Computed values

Calculations on non-crystalline Te-Se-Ge (10 at.% Se and 5 at.% Ge, balance Te) with r2SCAN+rVV10 (remark: a learned potential made the glass; this method failed its lab check; its conductivities tend to be low) yield an AF thermal conductivity at 600 K of 0.141 W/mK.
Calculations on non-crystalline Te-Sb (35 at.% Sb, balance Te) with r2SCAN+rVV10 (remark: a learned potential made the glass; its conductivities tend to be high) yield a 300 K min. thermal conductivity (Cahill-Pohl) of 0.23 W/mK, a Cahill-Pohl minimum thermal conductivity at high temperature of 0.24 W/mK, a longitudinal sound velocity of 2.23 km s⁻¹ and a transverse sound velocity of 1.16 km s⁻¹.